Calculated properties

## hexagonal VNbO4 in P-6m2
LDA results
D(E) averaged from about 0.4 eV below to about 0.4 eV above E_F: 0.588 states/eV per atom
spin polarisation near the Fermi level: -6.35 %
largest on-site spin moment: 0.433 μB

## monoclinic Lu2Zr2O7 in C2/m, (110) facet, slab thickness = 10.9 Å
PBEsol results
calculated band gap: 3.5 eV

## tetragonal Co5Si in P4/mmm, (110) facet, slab thickness = 9.1 Å
PBEsol results
workfunction: 4.8 eV

## monoclinic Ge2Si2C in Cm, (010) facet, slab thickness = 7.2 Å
HSE06 results
valence band maximum below the vacuum level: 5.2 eV

## CrBr2 in P42/mnm, (001) surface, 3.7 Å film
r²SCAN+rVV10 results
γ_surf: 0.3 J/m^2

## tetragonal Cs2MgBr4 in I4/mmm
PBEsol results
Debye temperature derived from elastic moduli: 136.8 K

## trigonal CaY2Te3 in P-3m1, neutral antisite Te on the Ca sublattice (Te_Ca), 24-atom simulation cell
HSE06 results
D(E) averaged from about 0.4 eV below to about 0.4 eV above E_F: 0.295 states/eV per atom

## monoclinic ScTaO4 in P2/m
rVV10 results
remark: doubtful
hole effective mass (harmonic mean over directions): 2.345 m0

## gamma-Nb4N3 in I4/mmm, Mg dopant on a Nb site (Mg_Nb) (5-fold site), 5% Mg doping
r2SCAN results
lattice parameter a: 4.390 angstrom
unit cell dimension c: 8.618 angstrom
average of the 5 shortest interatomic distances from the doping site: 2.167 angstrom
ΔV_atom/V_atom: -0.222 %

## PdAu4Ag3 in I4/mmm
HSE06 results
remark: doubtful: it includes the strain energy of another functional's geometry
E_form: -0.1 eV atom⁻¹

## Rb2KTlI4 in P2/m, monoclinic, neutral K antisite on the Rb site (site 1 of 2), 32-site supercell, all Δμ = 0 relative to the elemental phases
r²SCAN+D3(BJ) results
remark: doubtful: it includes the strain energy of another functional's geometry
E_form: 0.1 eV

## In4P3Sb in R3m, (11-20) surface, 6.4 Å film
PET-OMat-S (machine-learned potential) results
γ_surf: 0.5 J/m^2